DFT results

crystal & system & functional & remark & Zr 3d5/2 binding energy (referenced to the vacuum level of the adsorbate-free surface, calibrated to one measured line) [eV] \\
\hline
OH-terminated m-ZrO2(001) (7.5 bridging OH nm⁻²) & surface Zr atom (bonded to 6 O, and to O of the adsorbate; 1.1 Å below the adsorbate-free surface's top heavy atom) beside the adsorbed product of the step O-Hf(NMe2)3* + H2O → O-Hf(NMe2)2(OH)* + HNMe2 (earlier: Hf(NMe2)4 binds at O-H and loses NMe2 as HNMe2), θ = 0.93 nm⁻² & HSE06 ΔSCF on r2SCAN+rVV10 geometries & its lab check passed, but had no case like this; its calibration, in a metal, may not carry over; the product may have lower forms; less sure for a transition metal in a compound & 186.63 \\